Simulation summary

rev-vdW-DF2 run on CO/Ru(0001) with 5.9 CO nm⁻² preadsorbed, surface cell area 1.02 nm² (remark: this method missed its lab check on clean surfaces) finished: E_ads (negative if bound) = -1.90 eV, ΔE_ads relative to the clean surface (positive = weaker adsorption) = 0.12 eV
r2SCAN+rVV10 run on HCl on hydroxylated monoclinic HfO2(001) with 7.6 bridging OH per nm², molecular adsorption, coverage 0.95 nm⁻² (remark: not checked against measurements; at best metastable, as a reacted form is lower in r2SCAN+rVV10) finished: adsorption energy E_ads (negative = exothermic) = -0.40 eV
rev-vdW-DF2//r2SCAN+rVV10 run on Ti(OMe)4 adsorbed on Si(111), with one H on each top Si atom, molecular adsorption, coverage 0.87 nm⁻² (remark: not checked against measurements; counts from the monomer, though the vapour can be largely dimers) finished: adsorption energy E_ads (negative = exothermic) = -0.44 eV
HSE06-D3//r2SCAN+rVV10 run on EtOH adsorbed on α-cristobalite SiO2(101) with 4.9 Si-CH3 per nm², coverage 0.61 per nm², intact (remark: not checked against measurements) finished: adsorption energy E_ads (negative = exothermic) = -0.40 eV
vdW-DF2 run on hexafluoroacetylacetone (enol) adsorbed on Mo(110), with half a layer of O in threefold hollows (2×1), molecular adsorption, coverage 0.89 nm⁻² (remark: not checked against measurements; at best metastable, as a reacted form is lower in r2SCAN+rVV10) finished: adsorption energy E_ads (negative = exothermic) = -0.64 eV
ωB97M-V//r2SCAN+rVV10 run on SiH2Cl2 adsorbed on Si0.5Ge0.5(100) with OH on the Si and H on the Ge of each dimer, on alternate sides of the row, molecular adsorption, coverage 0.82 nm⁻² (remark: not checked against measurements; one random arrangement of the alloy) finished: adsorption energy E_ads (negative = exothermic) = -0.57 eV
r2SCAN+rVV10 run on SiH2I2/NH-terminated TiN(111), NH filling the next N layer, molecular adsorption, coverage 1.08 nm⁻² (remark: not checked against measurements; an idealized termination; at best metastable, as a reacted form is lower in r2SCAN+rVV10) finished: adsorption energy E_ads (negative = exothermic) = -0.47 eV
r2SCAN+rVV10 run on CF3COOH/(2×2)-O/Ir(111) with a quarter monolayer of fcc-site O, molecular adsorption, coverage 0.98 nm⁻² (remark: not checked against measurements; at best metastable, as a reacted form is lower in r2SCAN+rVV10; a bond of the surface opens) finished: adsorption energy E_ads (negative = exothermic) = -1.20 eV
rev-vdW-DF2//r2SCAN+rVV10 run on CH4 adsorbed on bare α-Al2O3(0001), coverage 0.73 per nm², intact finished: adsorption energy E_ads (negative = exothermic) = -0.29 eV
ωB97M-V//r2SCAN+rVV10 run on SiMe4 adsorbed on amorphous Si3N4 with 4.3 NH2 and 4.3 NH per nm², molecular adsorption, coverage 0.86 nm⁻² (remark: not checked against measurements; one small patch, and a learned potential made the glass; the surface is metastable, as it has a lower form) finished: adsorption energy E_ads (negative = exothermic) = -0.52 eV
RPBE//rev-vdW-DF2 run on CoCp(CO)2 adsorbed on Al/Co-terminated CoAl(110) (remark: the same calculation in rev-vdW-DF2 missed its lab check; the program warned about an electronic state) finished: E_ads (negative if bound) = -1.26 eV, formation energy relative to Co(s), CH4(g), H2O(g) and H2(g) = 9.19 eV
r2SCAN+rVV10//rev-vdW-DF2 run on surface-bound CH3F on (10-11)-oriented hexagonal MoSi2 with silicon termination (remark: the same calculation in rev-vdW-DF2 missed its lab check) finished: E_ads (negative if bound) = -0.26 eV, ΔEf (vs. CH4(g), HF(g), H2(g)) = 0.94 eV